Calculated properties

O_i in amorphous InGaZnO4 generated with a cooling rate of 3 K/ps, Fermi energy at E_C, chemical potential set by ½O2 by DD-PBE0 (remark: a learned potential made the glass; not checked against measurements, and a related check on crystals missed) => σ(E_f) over sites, q = 0 0.21 eV, σ(E_f) over sites, q = -2 0.29 eV